Calculated properties

V_O + N near the interface of a-Al$_2$O$_3$ on a-InGa$_3$Zn$_2$O$_8$ (distance from interface 1 into the amorphous InGa$_3$Zn$_2$O$_8$: 0.3 Å) was studied in HISS (remark: one site in one model; a metastable level in HSE06; the same calculation in HSE06 missed its lab check), where its transition level above valence band of amorphous InGa3Zn2O8 (+1/0) equals 2.67 eV. a-HfO$_2$/a-InGa$_3$Zn$_2$O$_8$ interface with a nearby oxygen vacancy (0.7 Å from interface 1 in a-InGa$_3$Zn$_2$O$_8$, coordinated by 1 Ga, 1 Hf and 1 Zn) was studied in r2SCAN (remark: one site in one model; one charge is only metastable; a nearby site is lower; a lower state of another sort isn't counted; includes a wider rearrangement of the stack; not converged with the cell's size; a lower structure may be missing; the same calculation in HSE06 missed its lab check), where its transition level above valence band of amorphous InGa3Zn2O8 (+2/+1) equals 2.78 eV.